* missing O atom near the interface of amorphous La₂O₃ with amorphous HfO₂, distance to interface 2 = 1.5 Å, in a-La₂O₃, nearest neighbors 1 × Hf, 2 × La: HSE06 hybrid DFT (remark: one site in one model; the glass itself may hold the carrier; this method missed its lab check) ε(+1/0) − E_VBM, a-La₂O₃ 3.99 eV, Ec − E(+1/0), amorphous La₂O₃ 0.73 eV, ε(+1/0) − E_VBM, a-HfO₂ 4.72 eV, Ec − E(+1/0), amorphous HfO₂ 0.83 eV
* hydrogen interstitial close to the amorphous La₂O₃/amorphous SiO₂ interface, amorphous La₂O₃ layer, 4.0 Å away from interface 1, bonded to 1 oxygen when the charge is +2 and to 2 lanthanum when it is -1: HSE06 hybrid DFT (remark: one site in one model; a metastable level; the glass itself may hold the carrier; the H stays a proton, with its electrons on the stack's own atoms; a charge may be bound only by the small cell; this method missed its lab check) ε(+1/0) − E_VBM, a-La₂O₃ 4.12 eV, Ec − E(+1/0), amorphous La₂O₃ 0.60 eV, ε(+1/0) − E_VBM, a-SiO₂ 6.25 eV, Ec − E(+1/0), amorphous SiO₂ 1.23 eV